Simulation summary

Calculations on Ga4SnSb2Te [I-42m] (light: sun, lifetime: 1, gap: HSE06, bands: semilocal, shift: 0.08) with HSE06, with r²SCAN's spin-orbit correction and a shift set by hand (remark: with an input set by hand) yield a calculated absorber band gap in the cell of 0.55 eV. With HSE06, with r²SCAN's spin-orbit correction, we obtain for BaCdPF [P4/nmm, no. 129] (light: 620, lifetime: 1, gap: HSE06, bands: semilocal) a calculated absorber band gap in the cell of 1.85 eV.